First-principles data

Compound; System; Theory; Remark; Shortest Y-S distance (Y with 6 neighbors) [Å]; Longest Y-S distance (Y with 6 neighbors) [Å]; Cu-S distance (Cu with 3 neighbors) [Å]
CuYP2S6 monolayer isostructural with monolayer CuInP2S6; relaxed from a polar start, dipole pointing up; r2SCAN+rVV10; "not checked against measurements; another form is lower than the polar one"; 2.70; 2.81; 2.25